We ran PET-OMat-S (machine-learned potential) on Fe5CoPdPt3 (space group Pmm2) and found that its bulk modulus K is 145 GPa.

When Ag7AuGa2Sb (space group Cm) is calculated with DFT (r2SCAN), the bulk modulus K is 92 GPa.

When LaRhGa4SiGe (space group P4mm) is calculated with HISS, the bulk modulus K is 103 GPa.

We ran DFT (LDA) on YSc4 (space group I4/m) and found that its bulk modulus K is 57 GPa.

We ran DFT (PBEsol) on ilmenite-type LiNbO3 (space group R-3) and found that its bulk modulus K is 89 GPa. Experiment gives LiNbO3 (R3c) a bulk modulus of 112 GPa.

We ran PET-OMat-S (machine-learned potential) on InAl4P5 (space group I-4) and found that its bulk modulus K is 77 GPa.

We ran DFT (PBEsol) on CoGe2 (space group Fm-3m) and found that its bulk modulus K is 143 GPa.

When Sn2Si5C (space group I-4) is calculated with PET-MAD-S 1.6 (machine-learned potential), the bulk modulus K is 87 GPa.

When FeAu4 (space group I4/mmm) is calculated with DFT (PBEsol), the bulk modulus K is 173 GPa.

When CsAuZnSe2 (space group Cmme) is calculated with SevenNet-0 (machine-learned potential), the bulk modulus K is 16 GPa.

When Sc2IrAl (space group P4/mmm) is calculated with DFT (PBEsol), the bulk modulus K is 115 GPa.

We ran MACE-MPA-0 (machine-learned potential) on Zr2Sn (space group P4/nmm) and found that its bulk modulus K is 92 GPa.